Calculated properties

Within PBEsol, Ta3B4 (space group Immm) is found to have an average DOS within approximately ±0.4 eV of the Fermi level of 0.267 states/eV per atom.
In4Al2P3Sb3 (space group R3) was studied in PBEsol, where its average DOS within approximately ±0.4 eV of the Fermi level equals 0.119 states/eV per atom.